1. SnS2 [P6_3/mmc]: LDA E − E_1T 271.4 meV per atom
2. CrSe2 [Pa-3]: LDA (remark: doubtful: it includes the strain energy of another functional's geometry) E − E_1T 37.78 meV per atom